Calculated properties

r²SCAN predicts that Pt4PdFe (P4/mmm) has a nearest-neighbour Fe–Pt distance of 2.66 angstrom, a distance between nearest palladium atoms of 2.74 angstrom and a distance between nearest platinum atoms of 2.74 angstrom.